Simulation summary

PBEsol gives La migration by the interstitial mechanism in CuAu-I ordered InGaAs2 (P-4m2) (an ordered alloy, path: the lowest for long-range travel within one plane, charge +3) (remark: a rival form or path lies close; not checked against measurements) a migration volume (positive if pressure raises the barrier) of 0.8 Å³, a slope of the migration barrier with tensile biaxial strain in the (001) plane of 8 meV/%, a slope of the migration barrier with tensile strain under uniaxial stress along [100] of the tetragonal cell (minimum over orientations) of -28 meV/% and a slope of the migration barrier with tensile strain under uniaxial stress along [100] of the tetragonal cell (maximum over orientations) of 35 meV/%.